Simulation summary

| Compound | Case | Functional | Remark | Log10 of the rate constant of crossing the barrier in s⁻¹ (100 °C) | Log10 of the rate constant of crossing the barrier in s⁻¹ (200 °C) | Log10 of the rate constant of crossing the barrier in s⁻¹ (300 °C) | Log10 of the rate constant of crossing the barrier in s⁻¹ (400 °C) |
|---|---|---|---|---|---|---|---|
| α-cristobalite SiO2(101) surface with a single-silanol density of 4.9 nm⁻² | reaction O-VO(OiPr)2* → O-VHO(OiPr)* + Me2C=O (β-hydride elimination; following O-H* + VO(OiPr)3 → O-VO(OiPr)2* + iPrOH; the grafted V is bonded to one O of the surface), slab model with a 1.63 nm² lateral cell | transition-state theory on r2SCAN+rVV10 | not checked against measurements; the products lie above the transition state | -12.3 | -6.9 | -3.4 | -1.0 |